Calculated properties

DFT-r2SCAN gives As4O4Cl12 (P-1) a net magnetic moment μ of 0.00 μB/atom.
DFT-PBE predicts that PdPtAl (Pnma, No. 62) has a net magnetic moment μ of 0.00 μB/atom.
DFT-HSE06 predicts that RaOs2O6 (P-1) has a net magnetic moment μ of 0.00 μB/atom.
r2SCAN+U+rVV10 predicts that Rb<sub>2</sub>MnCl<sub>4</sub> (dirubidium manganese tetrachloride) (I4/mmm, No. 139) has a net magnetic moment μ of 0.00 μB/atom.
HSEsol gives RbCuHgTe<sub>2</sub> (I-4m2, No. 119) a net magnetic moment μ of 0.00 μB/atom.
r2SCAN+rVV10 gives YbI<sub>2</sub> (ytterbium diiodide) (Pnma, No. 62) a net magnetic moment μ of 0.00 μB/atom.
DFT-r2SCAN gives Eu<sub>2</sub>PtN<sub>2</sub> (I4/mmm, No. 139) a net magnetic moment μ of 2.40 μB/atom.
r2SCAN+D4 gives Nb<sub>2</sub>Te<sub>2</sub>I<sub>3</sub>Cl<sub>3</sub> (P-1, No. 2) a net magnetic moment μ of 0.00 μB/atom.